{"formula": "InSn3", "sg": "I4/mmm, #139", "xc": "GGA-PBEsol", "resistivity ρ at 300 K [micro-ohm cm]": 16}
{"formula": "YScZn6", "sg": "P4/mmm, #123", "xc": "r²SCAN", "resistivity ρ at 300 K [micro-ohm cm]": 17}
{"formula": "BaCu2AlS4", "sg": "I-42m, #121", "xc": "r²SCAN", "remark": "doubtful", "resistivity ρ at 300 K [micro-ohm cm]": 129}
{"formula": "W5Cu", "sg": "P4/mmm, #123", "case": "on the lattice of Nb5Cu", "xc": "r²SCAN", "resistivity ρ at 300 K [micro-ohm cm]": 43}
{"formula": "AgNiTe2", "sg": "R-3m", "xc": "r²SCAN", "resistivity ρ at 300 K [micro-ohm cm]": 29}
{"formula": "PtCd", "sg": "P4/mmm", "xc": "GGA-PBEsol", "resistivity ρ at 300 K [micro-ohm cm]": 4}
{"formula": "Mo4IrPt3", "sg": "Amm2, #38", "xc": "GGA-PBEsol", "resistivity ρ at 300 K [micro-ohm cm]": 16}
{"formula": "ScZr3N4", "sg": "Cmmm, #65", "xc": "r²SCAN", "resistivity ρ at 300 K [micro-ohm cm]": 17}
{"formula": "V4Au2CN", "sg": "P-3m1, #164", "xc": "r²SCAN", "resistivity ρ at 300 K [micro-ohm cm]": 29}
{"formula": "W4TiC5", "sg": "Amm2, #38", "xc": "GGA-PBEsol", "resistivity ρ at 300 K [micro-ohm cm]": 51}
{"formula": "Nb3CN2", "sg": "Amm2, #38", "xc": "r²SCAN", "resistivity ρ at 300 K [micro-ohm cm]": 27}
{"formula": "Ta5TiN6", "sg": "Imm2, #44", "xc": "r²SCAN", "resistivity ρ at 300 K [micro-ohm cm]": 19}
{"formula": "TiSi4TaC6", "sg": "P3m1", "case": "-1.2% biaxial strain in the (10-10) plane", "xc": "GGA-PBEsol", "remark": "doubtful", "resistivity ρ at 300 K [micro-ohm cm]": 157}
{"formula": "Sr2AgZn", "sg": "Amm2", "xc": "r²SCAN", "resistivity ρ at 300 K [micro-ohm cm]": 25}
{"formula": "Ti2Si3", "sg": "Fdd2", "xc": "GGA-PBEsol", "resistivity ρ at 300 K [micro-ohm cm]": 54}
{"formula": "VMo2B2", "sg": "P4/mbm, #127", "xc": "r²SCAN", "resistivity ρ at 300 K [micro-ohm cm]": 24}
{"formula": "Ti4AgInN2", "sg": "P-6m2, #187", "xc": "GGA-PBEsol", "resistivity ρ at 300 K [micro-ohm cm]": 45}
{"formula": "Hf3CN2", "sg": "P-62m, #189", "xc": "GGA-PBEsol", "remark": "doubtful", "resistivity ρ at 300 K [micro-ohm cm]": 71}
{"formula": "Hf2PdCu3", "sg": "P4mm, #99", "xc": "r²SCAN", "resistivity ρ at 300 K [micro-ohm cm]": 29}
{"formula": "IrRh2Zn", "sg": "I-4m2, #119", "xc": "r²SCAN", "resistivity ρ at 300 K [micro-ohm cm]": 12}
{"formula": "Ru2CuAl3", "sg": "P3m1", "case": "on the lattice of Ag2CuAl3", "xc": "r²SCAN", "resistivity ρ at 300 K [micro-ohm cm]": 100}
{"formula": "ZnPtAl5", "sg": "P4/mmm, #123", "xc": "GGA-PBEsol", "resistivity ρ at 300 K [micro-ohm cm]": 13}
{"formula": "body-centered cubic Mo", "case": "-3% uniaxial strain along [001]", "xc": "GGA-PBEsol", "resistivity ρ at 300 K [micro-ohm cm]": 5, "observed": "unstrained Mo (bcc, Im-3m): resistivity = 5.2 μΩ cm (273 K)"}
{"formula": "WZrSi2", "sg": "P21/m, #11", "xc": "r²SCAN", "resistivity ρ at 300 K [micro-ohm cm]": 81}